Computed values

| formula | symmetry | theory | remark | result |
|---|---|---|---|---|
| SrPt4Sn | F-43m | BEEF-vdW | - | lowest optical phonon frequency at Γ (imaginary shown as negative) 28.05 cm^-1 |
| Ba2BO3Br | P321 | vdW-DF3-opt2 | doubtful | mh* (harmonic average over directions) 4.847 mₑ |
| CuSnF6 | P-31c | mBEEF | - | spin polarization near EF -100 %; largest single-site spin moment (m_max) 0.813 μB |
| HgGaBr4 | P-1 | r²SCAN+D3(BJ) | - | ΔEf -0.99 eV/atom |